Crystal  Space group  Method  Mean density of states in a window of roughly ±0.4 eV centred on EF [states/eV per atom]  Mixing energy relative to Ti3S5Te and Ti3Se5Te in the P31m structure [meV per atom]
Ti3Se2S3Te  P1  r²SCAN+D3(BJ)  0.292  -0.752